DFT results

NbGaC2 (space group R3m, rhombohedral) was studied in MACE-MPA-0 (machine-learned potential), where its elastic constant C44 equals 31.10 GPa, its Poisson's ratio (Hill average) equals 0.344, its longitudinal speed of sound in a polycrystal equals 5.096 km/s, its transverse speed of sound in a polycrystal equals 2.484 km/s and its elastic Debye temperature equals 348.7 K.
NiCoFe (space group P3m1, trigonal) was studied in MACE-MPA-0 (machine-learned potential), where its elastic constant C44 equals 60.48 GPa.
Sn2AuCu2Pd (space group I4mm, tetragonal) was studied in PET-OMat-S (machine-learned potential), where its elastic constant C44 equals 24.27 GPa.
Within PET-OMAD-S (machine-learned potential), GaTi2Si (space group P63/mmc, hexagonal) is found to have an elastic constant C44 of 88.76 GPa.
In experiments on MoB2 (phase not stated), the Debye temperature is 534 K (calorimetric, low-temperature heat capacity). Within PET-OMAD-S (machine-learned potential), MoB2 (space group P63/mmc, hexagonal) is found to have an elastic constant C44 of 207.3 GPa, a Poisson's ratio (Hill average) of 0.204, a longitudinal speed of sound in a polycrystal of 8.783 km/s, a transverse speed of sound in a polycrystal of 5.355 km/s and an elastic Debye temperature of 836.9 K.
InSc2N3 (space group P-3m1, trigonal) was studied in MACE-MPA-0 (machine-learned potential), where its elastic constant C44 equals 89.25 GPa, its Poisson's ratio (Hill average) equals 0.244, its longitudinal speed of sound in a polycrystal equals 7.489 km/s, its transverse speed of sound in a polycrystal equals 4.355 km/s and its elastic Debye temperature equals 628.3 K.
Within Stillinger-Weber (force field), CdZnS2 (space group P3m1) is found to have an elastic constant C44 of 31.84 GPa, a Poisson's ratio (Hill average) of 0.292, a longitudinal speed of sound in a polycrystal of 5.360 km/s, a transverse speed of sound in a polycrystal of 2.907 km/s and an elastic Debye temperature of 343.8 K.
VNb4Ta3C4 (space group P3m1, trigonal) was studied in MACE-MPA-0 (machine-learned potential), where its elastic constant C44 equals 83.47 GPa.
Within MACE-MPA-0 (machine-learned potential), SnZrHfPb3O9 (space group P3m1, trigonal) is found to have an elastic constant C44 of 47.84 GPa.
Within PET-OMat-S+D3(BJ) (machine-learned potential), CuPt-ordered Ga2PAs is found to have an elastic constant C44 of 39.36 GPa, a Poisson's ratio (Hill average) of 0.253, a Vickers hardness (empirical estimate) of 6.663 GPa, a longitudinal speed of sound in a polycrystal of 5.309 km/s, a transverse speed of sound in a polycrystal of 3.054 km/s and an elastic Debye temperature of 362.9 K.
TaCaB4C4 (space group P4/m, tetragonal) was studied in MACE-MPA-0 (machine-learned potential), where its elastic constant C44 equals 23.19 GPa.
Within Stillinger-Weber (force field), Zn4TeSe3 (space group R3m, rhombohedral) is found to have an elastic constant C44 of 24.77 GPa.
Within r2SCAN, ZnBe3Se4 (space group P-43m, cubic) is found to have an elastic constant C44 of 59.21 GPa, a Poisson's ratio (Hill average) of 0.242, a longitudinal speed of sound in a polycrystal of 5.505 km/s, a transverse speed of sound in a polycrystal of 3.209 km/s and an elastic Debye temperature of 400.4 K.
ZrAl2BaO6 (space group P4/mmm, tetragonal) was studied in SevenNet-l3i5 (machine-learned potential), where its elastic constant C44 equals 120.0 GPa, its Poisson's ratio (Hill average) equals 0.261, its longitudinal speed of sound in a polycrystal equals 7.491 km/s, its transverse speed of sound in a polycrystal equals 4.258 km/s and its elastic Debye temperature equals 638.1 K.
Within r2SCAN, PtNi (space group P4/mmm, tetragonal) (at the lattice parameters of NiFe) (remark: doubtful) is found to have an elastic constant C44 of 219.1 GPa, a Poisson's ratio (Hill average) of 0.340, a longitudinal speed of sound in a polycrystal of 6.314 km/s, a transverse speed of sound in a polycrystal of 3.107 km/s and an elastic Debye temperature of 465.0 K.
Experiment gives Pt (Fm-3m) a C44 of 76.5 GPa (single crystal, 300 K), a Poisson's ratio of 0.39, a longitudinal speed of sound of 3.96 km/s (polycrystal, 293 K), a transverse speed of sound of 1690 m/s (fcc) and a Debye temperature of 229 K (calorimetric, low-temperature limit). Pt (space group Fm-3m) was studied in r2SCAN, where its elastic constant C44 equals 59.44 GPa, its Poisson's ratio (Hill average) equals 0.409, its longitudinal speed of sound in a polycrystal equals 4.027 km/s, its transverse speed of sound in a polycrystal equals 1.577 km/s and its elastic Debye temperature equals 214.2 K.